Calculated properties

r2SCAN+rVV10 predicts that the etch step (*Si)(*SiH)SiF2 + H2O(g) → (*SiH)SiF2(OH) + *SiH (H2O breaking the Si-Si back bond; once the site has reacted with 1 HF) on Si(110) with a single hydrogen atom chemisorbed on each first-layer silicon atom (1.25 nm² surface cell) has a ZPE correction to E<sub>a</sub> (adsorbed state → TS) of 0.02 eV, a ZPE(TS) − ZPE(separated reactants) of 0.07 eV, a zero-point energy correction to the adsorption energy prior to reaction of 0.05 eV and a ΔE<sub>ZPE</sub> for forming the product from the separated reactants of 0.01 eV.

r2SCAN+rVV10 gives the etch step (*NH)(*O)2SiF + H2O(g) → (*NH)(*O)SiF(OH) + *OH (H2O breaking the Si-O back bond; NH in place of one of the site's O neighbours) on α-cristobalite SiO<sub>2</sub> cut along the (101) plane and hydroxylated to 4.9 Q³ Si–OH groups per nm² (1.63 nm² surface cell) a ZPE correction to E<sub>a</sub> (adsorbed state → TS) of -0.07 eV, a ZPE(TS) − ZPE(separated reactants) of 0.02 eV, a zero-point energy correction to the adsorption energy prior to reaction of 0.1 eV and a ΔE<sub>ZPE</sub> for forming the product from the separated reactants of 0.09 eV.

r2SCAN+rVV10 predicts that the reaction Ge2H5* → GeH* + GeH4(g) (elimination from an adsorbed fragment; the group's GeH3 leaves with one of its own H atoms) at the two atoms of one dimer (Ge-Ge2H5 and Ge-H) on otherwise H-saturated Si(001)(2×1) (2.36 nm² surface cell) (remark: the saddle covers only part of the step) has a ZPE correction to the activation barrier, measured from the start of the path of -0.06 eV.